Simulation summary

Q: What does r²SCAN+rVV10 give for Ag2 Ge1 Se4 Sr1 (space group I222)?
A: The formation energy is -0.8 eV/atom.

Task: estimate the r²SCAN+rVV10 result for the (001) Cu1 K2 Se4 V1 surface (space group Fddd).
Answer: ionization potential (IP) 4.5 eV

Task: estimate the G0W0 with spin-orbit coupling result for Ac5 F3 Sb4 (space group P-1).
Answer: calculated band gap E_g 0.3 eV

Task: estimate the the RPA on parting layers (on PBEsol's orbitals, with r²SCAN's spacing and relaxation) result for WRe3ON7H4 (space group Pm).
Answer: exfoliation energy in the random phase approximation 109.9 meV/Å²

Task: estimate the a search for surface states (r²SCAN) result for SbO(AsO4) (space group P212121) (remark: may differ on a face or cut of like energy).
Answer: calculated total in-gap energy width of surface states 1.18 eV, calculated extension of filled surface states into the gap from the valence band edge 1.18 eV and calculated extent of unoccupied surface states into the band gap 0.00 eV

Task: estimate the r2SCAN meta-GGA result for the (110) Al1 O4 Sb1 surface (space group P-421m).
Answer: ionization potential (IP) 8.0 eV

In the lab, Te (amorphous) shows a formation enthalpy of 2.7 kcal/mol, or 0.117 eV/atom (298 K, amorphous precipitate).
Task: estimate the r²SCAN+rVV10 result for Te (space group R-3m) (non-spin-polarized).
Answer: formation energy 0.1 eV/atom

Q: What does r2SCAN meta-GGA give for Be1 Cd1 O2 (space group I-42d)?
A: The G is 61 GPa and the Young's modulus is 162 GPa.

Task: estimate the r2SCAN meta-GGA result for B3 N4 Si1 (space group R-3m).
Answer: theoretical density 2.41 g cm⁻³, decomposition energy ΔE_d (compound minus competing phases) 151 meV/atom and cohesive energy E_c 6.44 eV/atom

Q: What does r2SCAN meta-GGA give for Na5Ta12N20 (space group C2/m)?
A: The G is 92 GPa and the Young's modulus is 229 GPa.

Q: What does r2SCAN meta-GGA give for Mg6 O7 (space group P-3m1)?
A: The magnetic moment per atom is 0.0 Bohr magnetons per atom.

Q: What does r²SCAN+rVV10 give for the (110) Cd2 F6 Mg2 O1 surface (space group Fd-3m)?
A: The surface energy per unit area is 1.1 J/m2.